First-principles data

Crystal; Symmetry; Functional; Result
rubidium zirconate; Cmcm; r2SCAN meta-GGA; heat of formation -2.67 eV per atom
TiNa4Se4; Pnma; r²SCAN+rVV10 with independent particles and HSE06's gap; "high-frequency dielectric constant ε∞ in the independent-particle approximation 4.78; V-number 8.1; polarization-dependent absorption edge shift 0.08 eV; photovoltaic efficiency limit for an absorber thickness of 500 nm 2.9 %; optical absorption coefficient α at 589 nm 0.00 per μm"